First-principles data

Formula	Symmetry	System	Method	Result
Nb2CaO4	Pbcm	-	DFT (r2SCAN)	formation energy -2.93 eV/atom
Au4MgY	F-43m	-	Meep, on r²SCAN	wire-grid extinction ratio at 193 nm 18.7 dB; wire-grid transmittance at 193 nm 27 %
Al5BeC2N3	R3m	-	r²SCAN+rVV10	volume 10.2 Å³/atom
SnBi2AgTlSe3S2	R3m	carriers: holes, per-atom: 0.05	DFT (r2SCAN)	superconducting temperature with 0.05 holes per atom in r2SCAN 23.7 K; superconducting temperature by anisotropic theory with 0.05 holes per atom in r2SCAN 23.1 K; electron-phonon coupling λ with 0.05 holes per atom in r2SCAN 2.91; logarithmic mean energy of the phonons that couple with 0.05 holes per atom in r2SCAN 8.2 meV
Cu2Si2As3P	C2	-	DFT (r2SCAN)	bulk modulus 85 GPa
boron monosulfide	C2/m	(20-1) face	r²SCAN+rVV10	ionization potential 5.73 eV
Nb4Al2MgO10	Pnnm	(110) face	DFT (r2SCAN)	surface energy 1.82 J/m2
Au5Tl3S4	R-3m	-	hybrid DFT (HSE06)	theoretical least direct gap 1.32 eV